DFT results

trigonal In3 P1 Sb2 in P3m1 | SCAN | density of states N(E) averaged over approximately EF ± 0.2 eV: 0.046 states/eV per atom